DFT results

Within DFT-PBEsol, the (110) surface of PtAgCu2 [Pmm2] (8.8 Å film) (remark: doubtful) is found to have a N(E) within ~0.2 eV of EF of 0.426 states/eV per atom.

A neutral P vacancy (next to 1 Al and 3 Ga) in GaAlP2 [P3m1] (cell size N_atoms = 36) was studied in PBE0, where its largest local magnetic moment (spin contribution) equals 0.156 μ_B.

A Ba-on-Sr substitution in SrCuO2 [Cmcm] (1 out of 8) was studied in DFT-PBE, where its N(E) within ~0.4 eV of EF equals 0.169 states/eV per atom.

Within revPBE, the (010) surface plane of TiGeO4 [Cmmm] (slab thickness = 16.3 Å) is found to have an IP of 7.5 eV.

A neutral As vacancy (site 2 of 2) in TiP-type ZrAs (in the arsenic-rich limit, using a cell of 32 atoms) was studied in MACE-MPA-0 (machine-learned potential), where its defect formation energy equals 3.6 eV.

Within rev-vdW-DF2, HfZrSe4 [P-3m1] (with +1.5% equibiaxial strain applied parallel to (0001)) is found to have a unit-cell parameter a of 3.784 Å and a length of lattice vector c of 12.25 Å.

Within PW91, Pd3PtHg2Te6 [C2/m] is found to have a N(E) within ~0.4 eV of EF of 0.311 states/eV per atom and an alloy formation enthalpy from the P-3m1 parent compounds Pt2HgTe3 and Pd2HgTe3 of -0.193 meV per atom.

Within PET-MAD-S 1.6 (machine-learned potential), P substituting for Te in NbReS3Te [P3m1] (1 in 4) (remark: doubtful: it includes the strain energy of another functional's geometry) is found to have a substitution energy E_sub of -1.5 eV.

A neutral Ca vacancy (4-fold site) in Ca2AsCl [P3m1] (biaxially strained by +1.5% in the (0001) plane (ordered-cell indices), supercell of 36 atoms, chemical potentials of the pure elements) was studied in PBE+D4 (remark: doubtful: it includes the strain energy of another functional's geometry), where its defect formation energy equals 4.7 eV.

Within HSE06@PBE, a neutral Se vacancy in PbMgSeTe [R3m] (cell size N_atoms = 28) is found to have a calculated widest gap in the density of states around EF of 0.988 eV and a calculated highest occupied to lowest unoccupied eigenvalue gap of 0.988 eV.

A nanosheet of InBiPCl [R3m] (3L) was studied in SevenNet-l3i5+D3(BJ) (machine-learned potential), where its cleaving energy equals 0.6 J m-2.

Within vdW-DF, the (11-20) surface plane of HfZr3N4 [P-6m2] (slab thickness = 6.3 Å) is found to have a N(E) within ~0.2 eV of EF of 0.580 states/eV per atom.

Within DFT-r2SCAN, a neutral Bi vacancy (next to 3 Ga and 1 In) in InGa2SbBi2 [P3m1] (24-atom supercell, referenced to the pure elements) is found to have a defect formation energy of 2.4 eV.

A neutral Ga vacancy (next to 4 P) in Ga3P2As [I-4m2] (cell size N_atoms = 30) was studied in DFT-PBE, where its largest local magnetic moment (spin contribution) equals 0.058 μ_B.

Within DFT-PBE, the (001) surface plane of baddeleyite-type TiO2 [P21/c] (slab thickness = 7.4 Å) is found to have a calculated electronic band gap of 2.9 eV. In the lab, bulk TiO2 (phase not stated) shows a band gap of 3.2 eV (bulk).

Within PET-OMat-S (machine-learned potential), SnSiC2 [P63mc] is found to have a VRH shear modulus G of 120.2 GPa, a Young's modulus (Voigt–Reuss–Hill average) of 287.2 GPa, an elastic tensor component C11 of 322.1 GPa, an elastic tensor component C12 of 83.64 GPa, an elastic tensor component C13 of 53.54 GPa and an elastic tensor component C33 of 387.6 GPa.

The (11-20) surface plane of AgCrSe2 [R3m] (slab thickness = 7.5 Å) was studied in DFT-PBE, where its average distance from each atom to its closest neighbor equals 2.479 Å, its vertical distance between the film's topmost and bottommost nuclei equals 5.998 Å and its minimum atomic pair distance r_min equals 2.413 Å.

Within DFT (LDA), the (11-20) surface of InBAs2 [R3m] (5.7 Å film) is found to have a calculated electronic band gap of 0.4 eV.

Within PET-OMat-S (machine-learned potential), CdHgZnS3 [Cm] is found to have a bulk modulus B0 of 56 GPa.

The (110) surface plane of rock-salt BaTe (slab thickness = 7.5 Å) was studied in DFT-PBEsol, where its electron affinity equals 2.8 eV. As measured, BaTe (cubic, Fm-3m) has an electron affinity of 1.43 eV (298 K).

The (010) surface plane of orthorhombic Mo2C (slab thickness = 6.1 Å) was studied in DFT-PBEsol, where its N(E) within ~0.2 eV of EF equals 0.772 states/eV per atom.

Within DFT-PBEsol, a neutral Ge vacancy (site 2 of 2) in CdZnGe2O6 [R3] (40-atom cell, from the pure elements) is found to have a defect formation energy of 10.2 eV.

Within AM05, Ni6AlSb [Pmm2] is found to have a N(E) within ~0.4 eV of EF of 0.763 states/eV per atom.

The (110) surface plane of fluorite-type Al2Cu (slab thickness = 4.0 Å) was studied in DFT-PBEsol, where its average distance from each atom to its closest neighbor equals 2.457 Å, its vertical distance between the film's topmost and bottommost nuclei equals 2.084 Å and its minimum atomic pair distance r_min equals 2.457 Å.